Simulation summary

compound; space group; system; functional; closest tungsten–gallium distance, charge state +3 [Å]; closest tungsten–gallium distance, charge state +2 [Å]; closest tungsten–gallium distance, charge state +1 [Å]; closest tungsten–gallium distance, charge state 0 [Å]
Ga7AlAs8; F-43m; interstitial W, an ordered alloy; DD-RSH-CAM; 2.69; 2.57; 2.55; 2.55